Formula; Space group; Functional; Bulk modulus [GPa]
Nb3Ru6Mn2Fe; Immm, No. 71; PET-OMat-S (machine-learned potential); 221
NbAuAl2; P4/mmm; PET-OMat-S (machine-learned potential); 139
ordered Co2Hf0.5Zr0.5Si2; Cmmm, No. 65; MACE-MPA-0 (machine-learned potential); 189
AgCuTlInTe4; I-4, No. 82; PBEsol; 45
BiGaS3; P2_1/m, No. 11; MACE-MPA-0 (machine-learned potential); 22
NiAuBi3; P2_1/m, No. 11; HSE06; 50
Hf2SnSSe5; P3m1, No. 156; rVV10; 35
Sr2CuSi; R3m, No. 160; PBEsol; 24